Simulation summary

Q: What does PBE give for ordered Ga0.5Al0.5N (No. 156) (ordered P3m1 structure with 50% unlike-atom pairs)?
A: The energy relative to the P3m1 ordering with 17% unlike pairs is 2.006 meV per atom.

Q: What does revPBE give for MgZnO2 (P3m1) (P3m1 order with 33% unlike pairs) (remark: doubtful: it includes the strain energy of another functional's geometry)?
A: The energy relative to the P3m1 ordering with 17% unlike pairs is -2.496 meV per atom.

Q: What does HSE06 give for SnSiGe2 (R3m) (remark: doubtful: it includes the strain energy of another functional's geometry)?
A: The energy relative to the P3m1 ordering with 17% unlike pairs is 1.389 meV per atom.

Q: What does PBE give for Ga3PAs2 (No. 186)?
A: The energy relative to the P3m1 ordering with 17% unlike pairs is 0.168 meV per atom.

Task: estimate the PBE result for AlGa2N3 (No. 186) (remark: doubtful: it includes the strain energy of another functional's geometry).
Answer: energy relative to the P3m1 ordering with 17% unlike pairs 0.982 meV per atom

Task: estimate the PBE+D3(BJ) result for ordered GaSe0.75S0.25 (No. 156) (ordered P3m1 structure with 0% unlike-atom pairs).
Answer: energy relative to the P3m1 ordering with 17% unlike pairs 0.092 meV per atom

Task: estimate the HSE06 result for ordered In0.5Al0.5P (No. 156) (ordered P3m1 structure with 33% unlike-atom pairs) (remark: doubtful: it includes the strain energy of another functional's geometry).
Answer: energy relative to the P3m1 ordering with 17% unlike pairs -1.996 meV per atom

Q: What does PET-OMAD-S (machine-learned potential) give for Al2Sc3YN6 (No. 156) (ordered P3m1 structure with 8% unlike-atom pairs)?
A: The energy relative to the P3m1 ordering with 17% unlike pairs is 2.483 meV per atom.

Task: estimate the optB88-vdW result for ordered InSe0.75S0.25 (No. 156) (ordered P3m1 structure with 0% unlike-atom pairs).
Answer: energy relative to the P3m1 ordering with 17% unlike pairs -0.427 meV per atom

Q: What does PET-OMat-S (machine-learned potential) give for CuPt-ordered GaP0.5As0.5?
A: The energy relative to the P3m1 ordering with 17% unlike pairs is 0.184 meV per atom.

Task: estimate the PBE result for AlGa2As3 (No. 156) (ordered P3m1 structure with 33% unlike-atom pairs).
Answer: energy relative to the P3m1 ordering with 17% unlike pairs 0.721 meV per atom

Task: estimate the PW91 result for Al2GaN3 (No. 186).
Answer: energy relative to the P3m1 ordering with 17% unlike pairs -0.125 meV per atom

Task: estimate the PBE0 result for GaAlAs2 (P3m1) (P3m1 order with 33% unlike pairs) (remark: doubtful: it includes the strain energy of another functional's geometry).
Answer: energy relative to the P3m1 ordering with 17% unlike pairs 0.785 meV per atom

Q: What does WC give for NbW2C3 (P-6m2) (P3m1 order with 33% unlike pairs) (remark: doubtful: it includes the strain energy of another functional's geometry)?
A: The energy relative to the P3m1 ordering with 17% unlike pairs is -440.5 meV per atom.